DFT results

CoAl in C2/m, -2% biaxial strain in the (010) plane by PET-OMat-S (machine-learned potential) => V/N 12 A^3/atom
tetragonal HZO in P-4m2, No. 115, [001] axis strained uniaxially by +3.6% by DFT (PBEsol) => unit-cell parameter a 3.556 Å, lattice constant c 5.340 Å, density 8.206 g cm⁻³, nearest-neighbor distance averaged over all atoms 2.053 Å, minimum first-shell distance around O 2.047 Å, distance from oxygen to the furthest atom in its first coordination sphere 2.059 Å